Calculated properties

1. orthorhombic Bi2O5Zn in No. 61: r²SCAN magnetic moment 0.00 Bohr magnetons per atom
2. orthorhombic B2LaO6Y in No. 31: r²SCAN magnetic moment 0.00 Bohr magnetons per atom
3. hexagonal titanium carbide in No. 194: r²SCAN magnetic moment 0.00 Bohr magnetons per atom
4. orthorhombic Al3CuO10Si2 in No. 29: r²SCAN magnetic moment 0.00 Bohr magnetons per atom
5. trigonal ScTe6Zn4 in No. 164: r²SCAN magnetic moment 0.00 Bohr magnetons per atom
6. SmMgGe in P4/nmm: r²SCAN (remark: 4f moments left out) magnetic moment 0.29 Bohr magnetons per atom
7. orthorhombic BiLa3Ni in No. 62: r²SCAN magnetic moment 0.00 Bohr magnetons per atom
8. monoclinic KLa2NaO8V2 in No. 11: r²SCAN magnetic moment 0.00 Bohr magnetons per atom
9. monoclinic GeMg2N4Si in No. 7: r²SCAN+rVV10 magnetic moment 0.00 Bohr magnetons per atom
10. Cu4Au2Te in P4/nmm: r²SCAN magnetic moment 0.00 Bohr magnetons per atom
11. orthorhombic AlLuTe3 in No. 36: HSE06+D3 magnetic moment 0.00 Bohr magnetons per atom
12. rock-salt LaO in Fm-3m: r²SCAN+rVV10 magnetic moment 0.00 Bohr magnetons per atom
13. trigonal O41Ru12Tl12 in No. 156: r²SCAN (remark: the magnetic order is undecided) magnetic moment 0.00 Bohr magnetons per atom
14. hexagonal B6Mg2NaSc2 in No. 187: r²SCAN+rVV10 magnetic moment 0.00 Bohr magnetons per atom
15. orthorhombic Al2HfOs3PtSrZr in No. 59: GGA-PBEsol magnetic moment 0.00 Bohr magnetons per atom
16. tetragonal GeRu4SnTi2 in No. 123: r²SCAN magnetic moment 0.00 Bohr magnetons per atom